Computed values

Compound  Space group  System  Functional  Band gap calculated with the PBEsol functional [eV]
Tl2RaGeTe4  P-421c  compare: mixture  GGA-PBEsol  0.00
Li2Ca9Ni2Pd5N4  Pmm2  compare: mixture  GGA-PBEsol  0.00
Ti5B8N  R-3m  compare: mixture  GGA-PBEsol  0.00